{"formula": "PbPo", "sg": "Fm-3m, cubic", "xc": "HSE06 with spin-orbit coupling", "decrease in the HSE06 bandgap on including SOC [eV]": 0.65}